First-principles data

In the lab, Mn3GaN (cubic, Pm-3m) shows an ordered moment of 2.34 μB (for Mn, 4.2 K). When manganese gallium nitride (R-3m, no. 166) is calculated with BEEF-vdW, the electronic DOS in a window of about ±0.4 eV centered on the Fermi energy is 0.751 states/eV per atom, the spin polarization near EF is -18.31 % and the maximum atom-resolved spin moment is 1.029 Bohr magnetons.
When La4Sb3O4 (C2, no. 5) is calculated with HSE06 hybrid DFT, the electronic DOS in a window of about ±0.4 eV centered on the Fermi energy is 0.134 states/eV per atom.
We ran r2SCAN+rVV10 on Sr3FeN3 (P63/m, no. 176) and found that its electronic DOS in a window of about ±0.4 eV centered on the Fermi energy is 0.211 states/eV per atom and its maximum atom-resolved spin moment is 1.781 Bohr magnetons.
When a substitutional Li impurity at the Pd site (next to 6 Ge, 2 Ni and 2 Pt) in PtPd2Ni5Ge8 (Pm, no. 6) (sublattice concentration 1/4) is calculated with r2SCAN+SOC, the electronic DOS in a window of about ±0.4 eV centered on the Fermi energy is 0.318 states/eV per atom.
When a substitutional Hf impurity at the Ta site in TaCoSi (Pnma, no. 62) (sublattice concentration 1/8) is calculated with v2-sregTM, the electronic DOS in a window of about ±0.4 eV centered on the Fermi energy is 0.470 states/eV per atom.
When a substitutional Br impurity at the Te site in Zr6RuTe2 (P31m, no. 157) (sublattice concentration 1/6) is calculated with HSEsol, the electronic DOS in a window of about ±0.4 eV centered on the Fermi energy is 0.545 states/eV per atom.
We ran r2SCAN meta-GGA on a neutral vacant La site (next to 4 La and 12 Rh) in SrLa3Rh8 (R3m, no. 160) (36-atom supercell) and found that its electronic DOS in a window of about ±0.4 eV centered on the Fermi energy is 0.840 states/eV per atom.
We ran DFT (PBEsol) on Co3Pd4Ni (P-6m2, no. 187) and found that its electronic DOS in a window of about ±0.4 eV centered on the Fermi energy is 1.147 states/eV per atom, its spin polarization near EF is -65.38 %, its Voigt–Reuss–Hill shear modulus is 76.25 GPa, its Hill Young's modulus EH is 204.2 GPa, its elastic tensor component C11 is 329.3 GPa and its elastic tensor component C12 is 164.1 GPa.
When VPt2Se4Te2 (C2/m, no. 12) is calculated with rVV10, the electronic DOS in a window of about ±0.4 eV centered on the Fermi energy is 0.551 states/eV per atom, the spin polarization near EF is 49.28 % and the maximum atom-resolved spin moment is 1.559 Bohr magnetons.
We ran DFT-LDA on Al substituting for Sn (site 2 of 2) in Ti2Sn3Se10 (P-1) (1 in 6) and found that its electronic DOS in a window of about ±0.4 eV centered on the Fermi energy is 0.419 states/eV per atom.
When Hf6CuZn5 (C2/m, no. 12) is calculated with HSE06 hybrid DFT, the electronic DOS in a window of about ±0.4 eV centered on the Fermi energy is 0.465 states/eV per atom.
We ran r2SCAN+rVV10 on a substitutional Pb impurity at the As site (site 2 of 2) in TaNb3As2P2 (C2, no. 5) (sublattice concentration 1/8) and found that its electronic DOS in a window of about ±0.4 eV centered on the Fermi energy is 0.336 states/eV per atom.
We ran r2SCAN+SOC on a substitutional Mo impurity at the Ta site in Ta2RhC (R-3m, no. 166) (sublattice concentration 1/14) and found that its electronic DOS in a window of about ±0.4 eV centered on the Fermi energy is 0.512 states/eV per atom.
We ran vdW-DF2 on a substitutional Ag impurity at the Pd site in Au2PdSn (I-4m2, no. 119) (sublattice concentration 1/8) (remark: doubtful) and found that its electronic DOS in a window of about ±0.4 eV centered on the Fermi energy is 0.432 states/eV per atom.
We ran optB86b-vdW on Au substituting for Cu in Nb4CuSi (P4/mcc) (1 in 4) and found that its electronic DOS in a window of about ±0.4 eV centered on the Fermi energy is 0.896 states/eV per atom.
We ran r2SCAN meta-GGA on neutral Ca on the La site in CaLaCo4 (F-43m, no. 216) (24-atom supercell) and found that its electronic DOS in a window of about ±0.4 eV centered on the Fermi energy is 0.809 states/eV per atom, its spin polarization near EF is -62.75 %, its net magnetic moment of the simulation cell (spin only) is 20.06 Bohr magnetons and its maximum atom-resolved spin moment is 1.690 Bohr magnetons.
We ran DFT (PBEsol) on a substitutional Ag impurity at the Ir site in Ir4Cu (I4/m, no. 87) (Ag doping level: 3.12%) and found that its electronic DOS in a window of about ±0.4 eV centered on the Fermi energy is 0.923 states/eV per atom.
We ran HSE06 hybrid DFT on Ti8C3N4 (C2/m, no. 12) and found that its electronic DOS in a window of about ±0.4 eV centered on the Fermi energy is 0.241 states/eV per atom.
We ran DFT (PBEsol) on a substitutional In impurity at the Ge site (next to 2 Ge, 2 Ta and 7 V) in Ta3V7Ge6 (P-62m, no. 189) (sublattice concentration 1/12) and found that its electronic DOS in a window of about ±0.4 eV centered on the Fermi energy is 0.731 states/eV per atom.
When neutral N on the C site (next to 6 Nb) in Nb6WC2N5 (P1, no. 1) (28-atom supercell) is calculated with BEEF-vdW, the electronic DOS in a window of about ±0.4 eV centered on the Fermi energy is 0.253 states/eV per atom.
When N substituting for C in Mn4AlC2As (P-6m2) (1 in 8) is calculated with DFT (PBEsol), the electronic DOS in a window of about ±0.4 eV centered on the Fermi energy is 0.678 states/eV per atom, the spin polarization near EF is -14.26 %, the net magnetic moment of the simulation cell (spin only) is 24.79 Bohr magnetons and the maximum atom-resolved spin moment is 1.642 Bohr magnetons.
When a substitutional P impurity at the As site in Y2ScAs2 (P4/mbm, no. 127) (sublattice concentration 1/12) is calculated with DFT (PBEsol), the electronic DOS in a window of about ±0.4 eV centered on the Fermi energy is 0.741 states/eV per atom.
We ran HSE06 hybrid DFT on Sr substituting for La (13-fold site) in Mg3La4Y (P4/mmm) (1 in 16) and found that its electronic DOS in a window of about ±0.4 eV centered on the Fermi energy is 0.978 states/eV per atom.
When K substituting for La (9-fold site) in La8As5P (I-4) (1 in 16) is calculated with MS0, the electronic DOS in a window of about ±0.4 eV centered on the Fermi energy is 0.752 states/eV per atom.